Formula, Space group, Theory, Formation energy from the elements [eV per atom]
orthorhombic GaNi3Sb, "Pnma, #62", HSE06, -0.35
orthorhombic InSbTe3, "Pnma, #62", r2SCAN+rVV10, -0.24
monoclinic GaN7P4, "C2/c, #15", r2SCAN+rVV10, -0.42
orthorhombic Lu3Pd, "Pnma, #62", r2SCAN+rVV10, -0.48
monoclinic BiRh2Te3, "Pc, #7", PBEsol, -0.41
tetragonal Li2Mg7O11Zn3, "P4/mmm, #123", r²SCAN, -2.43
rhombohedral Mo2Ni6O17V2, "R32, #155", r2SCAN+U+rVV10, -1.69
rhombohedral O2Pd6Ra9, "R-3, #148", r²SCAN, -0.90
orthorhombic B2BaNi2, "Cmcm, #63", r²SCAN, -0.37
monoclinic Ge3KSi2, "C2/m, #12", r²SCAN, 0.00
tetragonal Ag2Cd8LaTl, "I41/amd, #141", r²SCAN, -0.17
BiAl(BO3)2, R-3c, r²SCAN, -2.48
orthorhombic Al4InN5, "Cmc21, #36", HSEsol, -1.26
tetragonal Hg4Mg11SnTe16, "I-42m, #121", HSEsol, -0.74
orthorhombic AuW2, "Cmme, #67", r²SCAN, 0.18
CaZrIr4Al3, P4/mmm, r²SCAN, -0.81